We ran r2SCAN+rVV10 on Hf2S(0001) on a tetragonal GeO2(100) substrate (remark: this method failed a lab check: work of separation) and found that its work of separation per unit area is 5.59 J m-2.
When Sc2O2S(0001) on a NaBr(100) substrate is calculated with r2SCAN+rVV10, the work of separation per unit area is 0.265 J m-2, the shortest interatomic distance across the interface is 2.72 angstrom and the interface dipole is 0.0524 eV.
When Cmc21 WP2(111) on P-3m1 SrMg2As2(0001) is calculated with r2SCAN+rVV10 (remark: this method failed a lab check: work of separation), the work of separation per unit area is 1.18 J m-2.
We ran r2SCAN+rVV10 on Ru(10-10) on a SrBi2Ta2O9(110) substrate (remark: this method failed a lab check: work of separation) and found that its work of separation per unit area is 1.60 J m-2.
We ran r2SCAN+rVV10 on Mo3Al2C(100) on a TiC(100) substrate and found that its work of separation per unit area is 3.96 J m-2, its shortest interatomic distance across the interface is 1.45 angstrom and its work function difference (Mo3Al2C minus TiC) is -0.357 eV.
We ran r2SCAN+rVV10 on Pt(111) on a TeO3(11-20) substrate, fit 2 (remark: this method failed a lab check: work of separation) and found that its work of separation per unit area is 2.09 J m-2.
We ran r2SCAN+rVV10 on P63/mmc Zn(10-10) on Pnma CuSbS2(001) (remark: this method failed a lab check: work of separation) and found that its work of separation per unit area is 0.820 J m-2.
We ran r2SCAN+rVV10 on CdP2(110) on a BaSnF6(11-20) substrate, fit 2 and found that its work of separation per unit area is 0.258 J m-2, its shortest interatomic distance across the interface is 2.49 angstrom and its interface dipole is 0.119 eV.